1. (100) Fe1 Ru1 Ti6 surface (I4/mmm), film thickness 10.6 Å: HSE06 hybrid DFT density of states within about 0.2 eV of the Fermi energy 0.759 states/eV per atom
2. (100) Ca1 Ga1 Rh2 Si1 surface (I4mm), film thickness 6.2 Å: r2SCAN+D3(BJ) density of states within about 0.2 eV of the Fermi energy 0.648 states/eV per atom